Computed values

r²SCAN predicts that the (331) surface of full-Heusler Fe2TiGe in Fm-3m (no spin) has a surface energy of 2.97 J/m2. r2SCAN+rVV10 predicts that tetragonal PtTiS₄(110) in P4₁22, No. 91 has a surface energy of 0.73 J/m2. r²SCAN predicts that the (0001) surface of Ba7I2F12 in P-3m1 has a surface energy of 0.02 J/m2. r2SCAN+rVV10 gives the (112) surface of NaLiZnGeO4 in I-4 a surface energy of 1.02 J/m2. r²SCAN predicts that the (112) surface of ZnTiNb2O8 in P-4m2 has a surface energy of 0.91 J/m2. GGA-PBEsol predicts that cubic VW(310) in Pm-3m, No. 221 has a surface energy of 3.60 J/m2. r²SCAN gives the (11-20) face of rhombohedral disodium molybdate (Na₂MoO₄) in R-3, No. 148 a surface energy of 0.35 J/m2. r2SCAN+rVV10 predicts that orthorhombic Sc₂TeS₂(103) in Immm, No. 71 has a surface energy of 0.63 J/m2. r²SCAN predicts that hexagonal Zr₂Nb₂Mn₃Fe₃Si₂(20-23) in P-6m2, No. 187 has a surface energy of 2.36 J/m2. r²SCAN predicts that rhombohedral Ba₂Mg₂Pd₃Ag₁₂(10-11) in R-3m, No. 166 has a surface energy of 0.86 J/m2. r²SCAN gives tetragonal NiIr₃(111) in I4/mmm, No. 139 a surface energy of 2.67 J/m2. r²SCAN predicts that cubic W₂Be₃Si(311) in P4₃32, No. 212 has a surface energy of 2.71 J/m2. r2SCAN+rVV10 predicts that cubic LiPdIn₂(210) in Fm-3m, No. 225 has a surface energy of 0.99 J/m2. r²SCAN predicts that rhombohedral Hf₅Al₂C₃(01-12) in R-3m, No. 166 has a surface energy of 2.02 J/m2. r2SCAN+rVV10 gives the (001) surface of LaCuBi2 in P4/nmm a surface energy of 1.01 J/m2. r2SCAN+rVV10 predicts that triclinic Rh₅Bi₈(1-10) in P-1, No. 2 has a surface energy of 0.85 J/m2. GGA-PBEsol gives the (111) surface of Ti4CuAu3 in P4mm a surface energy of 1.87 J/m2. r2SCAN+D4 predicts that the (10-2) surface of Sb3SeS3 in P-1 (remark: perhaps lowered by a distortion) has a surface energy of 0.19 J/m2. r²SCAN gives the (210) surface of TiMnFeCo in F-43m a surface energy of 2.26 J/m2. r²SCAN predicts that the (20-1) surface of Ni5Pd7 in C2/m has a surface energy of 1.67 J/m2. r2SCAN+rVV10 gives the (001) face of orthorhombic silicon diiodide (SiI₂) in Pnma, No. 62 a surface energy of 0.11 J/m2. r2SCAN+rVV10 gives the (301) surface of Ba2CdZnTe4 in I-42m a surface energy of 0.52 J/m2. r²SCAN predicts that the (201) surface of Cu3MoAsSe3 in Pma2 (remark: may be polar) has a surface energy of 0.67 J/m2. r2SCAN+rVV10 gives the (100) surface of Cu3PaTe4 in P-43m a surface energy of 0.39 J/m2.